formula  symmetry  system  functional  volume [Å³ per atom]
Zr4Ta4Ag3Au  I4mm  -  HSE  19.2
MgZn₂Se₃  Imm2, No. 44  -  r²SCAN  23.9
Mg₄RhPd₂Au  R3̄m, No. 166  -  GGA-PBEsol  15.6
Pb₆CdSe₇  I4/mmm, No. 139  -  GFN1-xTB (tight binding)  26.0
La4Mg3Ga  R-3m  +3% uniaxial strain along [1-100]  MACE-MPA-0 (machine-learned potential)  30.2
RbLiHgTe₂  I4̄m2, No. 119  -  PET-OMAD-S (machine-learned potential)  30.9
Hg₂Zn₂Se₃S  C2, No. 5  -  HSE  25.2
WNb₃SSe₇  P3m1, No. 156  -  rVV10  22.2
Ge₅Se₆  C2/m, No. 12  -  MACE-MPA-0 (machine-learned potential)  24.0
LaYGaSn  Amm2  -  GGA-PBEsol  27.0
KHI₂  R3̄m, No. 166  -  GGA-PBEsol  45.0
InGe₂Sb  I4̄2d, No. 122  -  SevenNet-l3i5 (machine-learned potential)  29.5